DFT results

compound  system  functional  remark  segregation energy at the most stable site, relative to a substitutional site in bulk Ru (negative = favorable segregation) [eV]
hcp Ru Σ7 (0001) twist grain boundary containing F  one solute atom per 1.33 nm²  DFT (r2SCAN)  this method missed its lab check  -1.61